First-principles data

When a 2D sheet of vanadium ditelluride is calculated with revPBE, the near-E_F spin polarization is 78.08 %.
We ran r²SCAN+D3(BJ) on ZrSnSSe₃ [P3m1] and found that its reciprocal of the direction-averaged inverse hole effective mass is 0.970 m0.
When WMo₂ intermetallic [P3̄m1] is calculated with DFT (PBE), the V/N is 15.9 Å³ per atom.
When a 2D sheet of tungsten molybdenum selenide WMoSe₄ (in the WMoS₄ lattice) is calculated with DFT-LDA, the electron affinity χ is 4.00 eV.
We ran PET-OMat-S (machine-learned potential) on the zirconium vanadium carbide Zr₂VC [P6₃/mmc] and found that its G_Hill is 45.09 GPa, its isotropic Young's modulus in the Voigt–Reuss–Hill (VRH) scheme is 120.0 GPa, its second-order elastic constant C11 is 204.1 GPa, its second-order elastic constant C12 is 97.27 GPa, its second-order elastic constant C13 is 78.33 GPa and its second-order elastic constant C33 is 163.2 GPa.
We ran PBE+D3(BJ) on SbNbBi₂I₂ [P6̄m2] and found that its DOS within ~0.2 eV of E_F is 0.716 states/eV per atom.
We ran PW91 on a 2D sheet of VZrS₂Se₂ and found that its DOS within ~0.2 eV of E_F is 0.517 states/eV per atom, its near-E_F spin polarization is 85.06 % and its highest spin magnetic moment among all atomic sites is 1.330 Bohr magnetons.
When the strontium manganese oxide SrMn₄O₈ [R3̄m] is calculated with SevenNet-l3i5 (machine-learned potential), the second-order elastic constant C11 is 122.6 GPa, the second-order elastic constant C12 is 135.3 GPa, the second-order elastic constant C13 is 37.92 GPa, the second-order elastic constant C33 is 109.8 GPa and the second-order elastic constant C44 is 15.96 GPa.